With MS2, we obtain for GaSc3N3As [#156] (constrained to the GaIn3N3As lattice) a calculated band gap of 0.00 eV.

With HSE06, we obtain for Na2ZnBr4 [Cmmm] (+1% biaxial strain in the (001) plane) a calculated band gap of 4.46 eV.

Calculations on Ba2TlSbO6 [P4/mmm] with r²SCAN-L yield a calculated band gap of 0.00 eV.

Calculations on LiICl2 [#194] (at a pressure of 0.5 GPa) with HSE06 yield a calculated band gap of 2.01 eV.

With HSE06, we obtain for TaNi2Al2Ge [#139] a calculated band gap of 0.00 eV.

With CAM-B3LYP, we obtain for PbSrInSbO6 [#216] (constrained to the PbSrBiSbO6 lattice) a calculated band gap of 4.82 eV.

Calculations on LaInZnTeSe2 [#6] with rev-vdW-DF2 yield a calculated band gap of 0.83 eV.

Calculations on HfAu4Ag [#12] with HISS yield a calculated band gap of 0.00 eV.

Calculations on CaMgGe [P-62m] (+0.8% uniaxial strain along [0001]) with PBE0 (remark: doubtful: the run may have ended in a false, metastable or unconverged electronic or spin state) yield a calculated band gap of 0.27 eV.

With TM, we obtain for HgMoF6 [P63/mmc] a calculated band gap of 0.53 eV.

With r²SCAN+rVV10, we obtain for In2Ga2P2AsSb [#5] a calculated band gap of 0.55 eV.

Calculations on carbon dioxide (CO2) [#136] (at a pressure of 4 GPa) with HSE06+D3 yield a calculated band gap of 8.51 eV.

With HSE06+D3(BJ), we obtain for C18H10F3NO6S4 [#2] (at a pressure of 3 GPa) (remark: doubtful: the cell isn't fully relaxed) a calculated band gap of 1.75 eV.

Calculations on aluminum diboride (AlB2) [#191] (+2% [1-100] uniaxial strain, lateral dimensions fixed) with PBEsol yield a calculated band gap of 0.00 eV.

Calculations on Y2OsNiGe4 [#38] with HISS yield a calculated band gap of 0.00 eV.

With BLYP, we obtain for Zr3Ti3GaBi2 [#189] (+2.4% biaxial strain parallel to (0001), zero out-of-plane strain) a calculated band gap of 0.00 eV.

With B1WC, we obtain for GeSb6S10 [#166] (at a pressure of 1 GPa) a calculated band gap of 0.80 eV.

Calculations on Ba2DyBiO6 [#225] (at a pressure of 8 GPa) with PBEsol yield a calculated band gap of 0.00 eV.

Calculations on Nb2Mo3Se10 [Cm] (at 3 GPa) with r²SCAN+D3(BJ) yield a calculated band gap of 0.00 eV.

With MS-B86bl, we obtain for Ti2NbMn3 [#123] a calculated band gap of 0.00 eV.

Calculations on MgPb3S3Se [#160] ((0001) biaxial strain, ε = +4.5%) with PBEsol yield a calculated band gap of 0.38 eV.

With HSE06, we obtain for CdAg3 [#63] a calculated band gap of 0.00 eV.

With HSE06, we obtain for Ti4Ru6Bi2SbAs [#8] (-3% biaxial strain parallel to (001), zero out-of-plane strain) a calculated band gap of 0.84 eV.

With SCAN, we obtain for carbon disulfide (CS2) [#205] a calculated band gap of 3.73 eV.

Calculations on Fe7Co [#225] with HSE12s yield a calculated band gap of 0.00 eV.

With HSE06, we obtain for ScPtAu2 [#123] a calculated band gap of 0.00 eV.

With r²SCAN, we obtain for HfTiAg3 [P4mm] (on the lattice of HfTiCu3) a calculated band gap of 0.00 eV.

With B3LYP, we obtain for In2GaAl2N5 [#119] a calculated band gap of 2.54 eV.

With revTPSS, we obtain for Na2LiWO3Cl3 [#146] a calculated band gap of 3.51 eV.

With GW (G₀W₀@r²SCAN), we obtain for RbZnInCl6 [#149] (constrained to the CsZnInCl6 lattice) a calculated band gap of 6.47 eV.

With HSE06, we obtain for Mg7Sn [Fm-3m] (+1% biaxial strain in the (001) plane) a calculated band gap of 0.00 eV.

Calculations on barium vanadium sulfide (BaVS3) [#221] with LDA yield a calculated band gap of 0.00 eV.